Calculated properties

Compound  System  Functional  Remark  E(+2/0) − EV, with EV of In0.5Ga0.5As [eV]  E(+1/0) − EV, with EV of In0.5Ga0.5As [eV]
V_As–H pair near the Al2O3/In0.5Ga0.5As(001) heterointerface, cation-terminated substrate  7.9 Å into In0.5Ga0.5As from interface 1 (cation-terminated top (001) face of In0.5Ga0.5As, in contact with Al2O3)  r2SCAN  one site in one model; one charge is only metastable; the same calculation in HSE06 missed its lab check  -0.10  -0.35